Computed values

At the DFT-PBEsol level, Al self-diffusion along the Σ3 (111)[1-10] symmetric tilt grain boundary in fcc Al (remark: the same calculation in r2SCAN missed its lab check) shows a vacancy formation energy of Al of 0.71 eV and a self-interstitial formation energy in Al of 2.82 eV.